Simulation summary

When Sr3La4O9 in Cc is calculated with DD-RSH-CAM with spin-orbit coupling, the calculated excess of the smallest direct bandgap over the fundamental bandgap at the DD-RSH-CAM level is 0.02 eV.
When TmBiO3 in R3c is calculated with DD-RSH-CAM (remark: 4f levels left out), the calculated excess of the smallest direct bandgap over the fundamental bandgap at the DD-RSH-CAM level is 0.16 eV.
When CaHf(BO3)2 in R-3 is calculated with DD-RSH-CAM with spin-orbit coupling, the calculated excess of the smallest direct bandgap over the fundamental bandgap at the DD-RSH-CAM level is 0.00 eV.
When orthorhombic InS is calculated with DD-RSH-CAM with spin-orbit coupling, the calculated excess of the smallest direct bandgap over the fundamental bandgap at the DD-RSH-CAM level is 0.59 eV.